AgCd2GaO4 [I-42m] by DFT (PBEsol) -> formation energy -1.10 eV/atom
GaAl2B2P2N3 [Cm] by PET-MAD-S 1.6 (machine-learned potential) -> formation energy -0.49 eV/atom